Crystal  Symmetry  System  Functional  Result
PbTiO4  Cmmm, No. 65  -  r²SCAN+rVV10  calculated density 7.32 g/cm3; energy relative to competing phases 52 meV per atom; cohesive energy of the solid 5.39 eV/atom
La2SiO4  P1, No. 1  -  r2SCAN  calculated density 5.11 g/cm3; energy relative to competing phases 88 meV per atom; cohesive energy of the solid 6.72 eV/atom
LaMnAsTe  I-4m2, No. 119  -  r²SCAN+rVV10  calculated density 6.03 g/cm3; energy relative to competing phases 25 meV per atom; cohesive energy of the solid 4.57 eV/atom
CuFeSc2O5  P-6m2, No. 187  -  r²SCAN+U  calculated density 4.45 g/cm3; energy relative to competing phases 27 meV per atom
SrMo2O6  R-3  -  r2SCAN  calculated density 4.53 g/cm3; energy relative to competing phases 186 meV per atom; cohesive energy of the solid 5.71 eV/atom
Zr6SnSi2  P-62m  -  r2SCAN  calculated density 6.39 g/cm3; energy relative to competing phases 37 meV per atom; cohesive energy of the solid 5.91 eV/atom; N(E_F) 0.39 per eV per atom
SrZr2O5  Pna2_1, No. 33  -  r2SCAN  calculated density 5.84 g/cm3; energy relative to competing phases 203 meV per atom; cohesive energy of the solid 6.87 eV/atom
NiCoIr2O6  P1, No. 1  -  r²SCAN+U  calculated density 9.44 g/cm3; energy relative to competing phases 125 meV per atom
Ta2WO7  P2_1/c, No. 14  -  r²SCAN+rVV10  calculated density 9.46 g/cm3; energy relative to competing phases 19 meV per atom; cohesive energy of the solid 7.32 eV/atom
Rh2GeS5  P-1, No. 2  -  r²SCAN+rVV10  calculated density 5.05 g/cm3; energy relative to competing phases 41 meV per atom; cohesive energy of the solid 4.40 eV/atom
K2Zn3Po4  P-4m2  no spin  r2SCAN  calculated density 6.05 g/cm3; cohesive energy of the solid 2.20 eV/atom
Sr2YPbN  P4/mmm, No. 123  -  r²SCAN+rVV10  calculated density 6.22 g/cm3; energy relative to competing phases 252 meV per atom; cohesive energy of the solid 4.22 eV/atom; N(E_F) 0.09 per eV per atom
HfMo2Mn  P3m1, No. 156  -  r2SCAN  calculated density 10.55 g/cm3; energy relative to competing phases 105 meV per atom; cohesive energy of the solid 5.24 eV/atom; N(E_F) 0.72 per eV per atom
CoWO3(SeO4)  P-1  -  r²SCAN+U+rVV10  calculated density 5.05 g/cm3; energy relative to competing phases 120 meV per atom
Sc3Ge2  Cmme, No. 67  -  r2SCAN  calculated density 4.65 g/cm3; energy relative to competing phases 18 meV per atom; cohesive energy of the solid 4.87 eV/atom; N(E_F) 0.50 per eV per atom
Ba3Si(BF4)4F6  P1, No. 1  -  r2SCAN  calculated density 3.91 g/cm3; energy relative to competing phases 9 meV per atom; cohesive energy of the solid 5.41 eV/atom